DFT results

Meep, on r2SCAN run on 312 MAX phase Ti3SnC2, gap: HSE06, wavelength: 280, period: 113, width: 34, height: 169 finished: polarization extinction ratio (PER) of the wire grid at 280 nm = 35.1 dB, WGP transmittance at 280 nm = 46 %